Cs2PdF6 [Fm-3m, cubic] by HSE06 → computed band-gap energy 4.56 eV
ZrSn2S6 [P2_1/m, monoclinic] by r2SCAN → computed band-gap energy 1.54 eV